First-principles data

[r2SCAN+rVV10] C₃H₁₂GaP (P2₁/m, No. 11): energy separation between the two highest valence bands = 0.00 eV
[r2SCAN+rVV10] PaTl₃Ge₂Te₆ (C2/m, No. 12): energy separation between the two highest valence bands = 0.37 eV
[r2SCAN+rVV10] C₈H₁₂O₄ (P1̄, No. 2): energy separation between the two highest valence bands = 0.37 eV
[r2SCAN+rVV10] RbInTe2 (I4/mcm): energy separation between the two highest valence bands = 0.00 eV
[r2SCAN+rVV10] SnRbCsTeS₂ (C2/m, No. 12): energy separation between the two highest valence bands = 0.17 eV
[r2SCAN+rVV10] CeAgNaCl₆ (P3̄1c, No. 163): energy separation between the two highest valence bands = 0.00 eV
[r2SCAN+rVV10] MoCs₂O₂S₂ (C2/c, No. 15): energy separation between the two highest valence bands = 0.27 eV
[DFT (r2SCAN)] ErYO₄H₂ (Pm, No. 6): energy separation between the two highest valence bands = 0.37 eV